We ran BEEF-vdW on Ta2NbCo2Cu [I4/mmm] (remark: doubtful: it includes the strain energy of another functional's geometry) and found that its ΔH_mix relative to Ta3Co2Cu (P4/mmm) and Nb3Co2Cu (P4/mmm) is -6.134 meV per atom.